First-principles data

Within PBE, intermetallic LaCo3 (R-3m) is found to have a ρ_calc of 7.35 g/cm³, a ΔE vs. competing phases of -5 meV per atom, a cohesive energy of 4.89 eV atom⁻¹ and a D(EF) of 0.96 per eV per atom.
Within r2SCAN+D4, PCl5 (phosphorus(V) chloride) (C2/m) is found to have a ρ_calc of 2.28 g/cm³ and a ΔE vs. competing phases of -80 meV per atom. In the lab, PCl5 (P4/n) shows a density of 2.119 g/cm³ (293 K).
Within r2SCAN+rVV10, Sc2VTe4 (Cm) is found to have a ρ_calc of 5.63 g/cm³, a ΔE vs. competing phases of 11 meV per atom and a cohesive energy of 4.54 eV atom⁻¹.
Within r2SCAN, the calcium gadolinium iodide Ca4Gd3I17 (Cm) is found to have a ρ_calc of 4.07 g/cm³, a ΔE vs. competing phases of 55 meV per atom and a cohesive energy of 3.43 eV atom⁻¹.